NbNi₃ in R-3m / HSE (remark: doubtful: it includes the strain energy of another functional's geometry) / formation enthalpy -0.18 eV per atom; vs experimental value: NbNi3 (δ): formation enthalpy = -130 kJ/mol
F₇RbSc₂ in Cmmm / SevenNet-l3i5 (machine-learned potential) / formation enthalpy -3.81 eV per atom
NbRb₃SSeTe₂ in Cm / GGA-PBEsol / formation enthalpy -0.95 eV per atom
AgMg₂Y₃ in P4/mmm / PET-MAD-S 1.6 (machine-learned potential) / formation enthalpy -0.19 eV per atom
Ba₄Se₃Te in Im-3m / PET-OMAD-S (machine-learned potential) / formation enthalpy -1.78 eV per atom
Y3PSe2 in P-3m1 / PET-OMat-S (machine-learned potential) / formation enthalpy -1.80 eV per atom
Au₄Mn₃ in I4/mmm / r²SCAN (remark: not the ground state) / formation enthalpy -0.26 eV per atom
Y2ZnIn in Fm-3m / GGA-PBEsol / formation enthalpy -0.46 eV per atom
As₂CaCu₂ in P-3m1 / HSE (remark: doubtful: it includes the strain energy of another functional's geometry) / formation enthalpy -0.44 eV per atom
Se₆SnTaZr in Cm, 2D sheet, thickness 1 layer / rVV10 / formation enthalpy -0.66 eV per atom
Ba3GeO in Pnma / r2SCAN+rVV10 / formation enthalpy -1.56 eV per atom
As₂La₄PSb in Cmmm / GGA-PBEsol / formation enthalpy -1.46 eV per atom
As₄BaF₁₆Sr in C2/m / rev-vdW-DF2 / formation enthalpy -2.64 eV per atom
Al₉CoNi₅ in R3 / BEEF-vdW / formation enthalpy -0.57 eV per atom
YZr₃ in P6₃/mmc / vdW-DF2 (remark: doubtful: it includes the strain energy of another functional's geometry) / formation enthalpy 0.05 eV per atom
BaCaGe₄Rh₆ in P6/mmm / HSE / formation enthalpy -0.87 eV per atom